β-Si<sub>3</sub>N<sub>4</sub>, point defect Sb<sub>N</sub>, charge +1, spin 1/2, on the N site with 3 Si at a mean 1.74 Å, about Cs symmetry, nucleus: N with 3 Si at 1.75 to 1.76 Å, 2.69 Å from the atom with the most spin, mean of 2 alike by DFT-HSE06 (remark: this charge is never the stable one) => isotropic ¹⁴N hyperfine coupling a 24.5 MHz, axial ¹⁴N hyperfine coupling b (A∥ = a + 2b) 6.43 MHz, quadrupole coupling eQVzz/h of ¹⁴N -2.07 MHz, field-gradient asymmetry η 0.53, net spin on the atom (in its Voronoi cell) 0.123 electrons, net s spin on the atom (in its PAW sphere) 0.009 electrons